Compound	Space group	Functional	Result
AuCuRb2Br6	I4/mmm	r2SCAN+rVV10	electrons per atom (filled shells, Br 4p) 5.5; band centre from the valence band top (filled shells, Br 4p) -2.52 eV
Al4Zn	R-3m	DFT-r2SCAN	electrons per atom (filled shells, Zn 3d) 9.9; band centre from the Fermi level (filled shells, Zn 3d) -7.93 eV; electrons per atom (filled shells, Al 3p) 2.2; band centre from the Fermi level (filled shells, Al 3p) -4.52 eV
GeClF	P1	r2SCAN+rVV10	electrons per atom (filled shells, F 2p) 5.6; band centre from the valence band top (filled shells, F 2p) -4.46 eV
Mn2ErO5	Pbam	r2SCAN+U	electrons per atom (filled shells, Er 5d) 1.1; band centre from the valence band top (filled shells, Er 5d) -3.78 eV; electrons per atom (filled shells, Mn 3d) 4.8; band centre from the valence band top (filled shells, Mn 3d) -3.90 eV; electrons per atom (filled shells, O 2p) 5.0; band centre from the valence band top (filled shells, O 2p) -3.29 eV
UHfN2	R-3m	DFT-r2SCAN	electrons per atom (filled shells, U 6d) 2.1; band centre from the Fermi level (filled shells, U 6d) -3.44 eV; electrons per atom (filled shells, U 5f) 2.9; band centre from the Fermi level (filled shells, U 5f) -1.07 eV; electrons per atom (filled shells, Hf 5d) 2.2; band centre from the Fermi level (filled shells, Hf 5d) -4.34 eV
InTi3O	Pm-3m	DFT-r2SCAN	electrons per atom (filled shells, O 2p) 4.9; band centre from the Fermi level (filled shells, O 2p) -7.64 eV
U3SrCs4O12	Im-3m	DFT-r2SCAN	electrons per atom (filled shells, Cs 5p) 5.9; band centre from the valence band top (filled shells, Cs 5p) -6.42 eV; electrons per atom (filled shells, U 6d) 1.7; band centre from the valence band top (filled shells, U 6d) -3.03 eV; electrons per atom (filled shells, U 5f) 2.5; band centre from the valence band top (filled shells, U 5f) -1.80 eV
ZnAl2Te2Se2	P1	r2SCAN+rVV10	electrons per atom (filled shells, Zn 3d) 10; band centre from the valence band top (filled shells, Zn 3d) -6.64 eV; electrons per atom (filled shells, Al 3p) 1.7; electrons per atom (filled shells, Te 5s) 1.7; band centre from the valence band top (filled shells, Te 5s) -10.68 eV; electrons per atom (filled shells, Te 5p) 4.6
C15H11AgCl3N5O3	P-1	r2SCAN+rVV10	electrons per atom (filled shells, Ag 4d) 9.9; band centre from the valence band top (filled shells, Ag 4d) -1.85 eV; electrons per atom (filled shells, C 2p) 2.6; band centre from the valence band top (filled shells, C 2p) -5.64 eV; electrons per atom (filled shells, O 2p) 4.5; band centre from the valence band top (filled shells, O 2p) -3.67 eV
NbFe2Pd6	C2/m	DFT-r2SCAN	electrons per atom (filled shells, Nb 4d) 4.1; band centre from the Fermi level (filled shells, Nb 4d) -2.94 eV; electrons per atom (filled shells, Fe 3d) 6.4; band centre from the Fermi level (filled shells, Fe 3d) -3.46 eV; electrons per atom (filled shells, Pd 4d) 9.3; band centre from the Fermi level (filled shells, Pd 4d) -3.26 eV
C6H6N2O4	Pc	r2SCAN+rVV10	electrons per atom (filled shells, C 2p) 2.3; band centre from the valence band top (filled shells, C 2p) -5.73 eV; electrons per atom (filled shells, H 1s) 0.6; band centre from the valence band top (filled shells, H 1s) -6.29 eV; electrons per atom (filled shells, O 2p) 4.7; band centre from the valence band top (filled shells, O 2p) -3.45 eV
TiCs2Br2F4	I4/mmm	r2SCAN+rVV10	electrons per atom (filled shells, F 2p) 5.6; band centre from the valence band top (filled shells, F 2p) -3.36 eV